First-principles data

BaAuZn2Pb (I4mm, no. 107) was studied in DFT (PBEsol) (remark: without LO-TO splitting), where its highest zone-center phonon equals 165 cm-1.
NaHTe (P21/m) was studied in DFT-LDA (remark: without LO-TO splitting), where its highest zone-center phonon equals 1932 cm-1.
ordered In0.5Al0.5Sb (R3m, no. 160) (-1% biaxial strain in the (0001) plane) was studied in DFT (PBEsol) (remark: without LO-TO splitting), where its highest zone-center phonon equals 310 cm-1.
Within SevenNet-0 (machine-learned potential), Cr3GeP (Cmcm, no. 63) (remark: without LO-TO splitting) is found to have a highest zone-center phonon of 415 cm-1.
Cr3Pt (Pm-3m, no. 221) was studied in r2SCAN meta-GGA (remark: without LO-TO splitting), where its highest zone-center phonon equals 273 cm-1.
Within HSE06 hybrid DFT, Li2Ga3AlIn2 (Immm, no. 71) (remark: without LO-TO splitting) is found to have a highest zone-center phonon of 326 cm-1.
Ga3Sc2In2N7 (I4/mmm, no. 139) was studied in PET-OMat-S (machine-learned potential) (remark: without LO-TO splitting), where its highest zone-center phonon equals 703 cm-1.
NbIrPb (F-43m, no. 216) was studied in DFT-LDA (remark: without LO-TO splitting), where its highest zone-center phonon equals 186 cm-1.
Within PET-OMat-S (machine-learned potential), ZrRh6Ga (P4/mmm) (remark: without LO-TO splitting) is found to have a highest zone-center phonon of 216 cm-1.
NbSbTe (P4/nmm, no. 129) was studied in DFT (PBEsol) (remark: without LO-TO splitting), where its highest zone-center phonon equals 206 cm-1.
Within rVV10, FePt2Mn (Pmmm, no. 47) (remark: not the ground state; without LO-TO splitting) is found to have a highest zone-center phonon of 234 cm-1.
Within EAM (force field), B2 CoFe (Pm-3m, no. 221) (remark: without LO-TO splitting) is found to have a highest zone-center phonon of 289 cm-1.
Within r2SCAN meta-GGA, Ag3Rh3Cu6Al4 (Cm, no. 8) (remark: without LO-TO splitting) is found to have a highest zone-center phonon of 355 cm-1.
Fe4Ir (I4/m, no. 87) was studied in PET-OMat-S (machine-learned potential) (remark: without LO-TO splitting), where its highest zone-center phonon equals 284 cm-1.
Within PET-MAD-S 1.6 (machine-learned potential), BaPb2Te3 (P-3m1, no. 164) (remark: without LO-TO splitting) is found to have a highest zone-center phonon of 134 cm-1.
Sn6CO2 (P-31m, no. 162) was studied in PET-MAD-S 1.6 (machine-learned potential) (remark: doubtful: it relaxed to a cell whose proportions differ from the given one's by over 8%; without LO-TO splitting), where its highest zone-center phonon equals 258 cm-1.